LaRu2SiAs [#107] ((001) in-plane biaxial strain of -0.5%) was studied in MS-B86bl, where its V/N equals 17.9 Å³/atom.
Within rev-vdW-DF2, SrAgIn2Ge [#107] is found to have a V/N of 25.0 Å³/atom.
ordered BeSe0.25Te0.75 [#115] (pressure: 2 GPa) was studied in DFT-LDA, where its V/N equals 19.6 Å³/atom.
Within optB88-vdW, GaSb3STe5 [R3m] is found to have a V/N of 30.6 Å³/atom.